Simulation summary

Task: estimate the DD-PBE0 on HSE06 geometries result for silicon-site molybdenum in 4H-carborundum (4H polytype, charge 0, spin 1, on the quasi-cubic site of Si, about C3v symmetry).
Answer: total spin population on the C atoms 0.22 electrons, total spin population on the Mo atoms 1.52 electrons and total spin population on the Si atoms 0.26 electrons